Computed values

Crystal	Symmetry	Method	Energy of mixing from Cs3Au2I and Cs3Ag2I in the C2/c structure [meV/atom]
monoclinic cesium silver gold iodide Cs6AgAu3I2	No. 5	r²SCAN	0.531
monoclinic cesium silver gold iodide Cs3AgAuI	No. 15	r²SCAN	0.906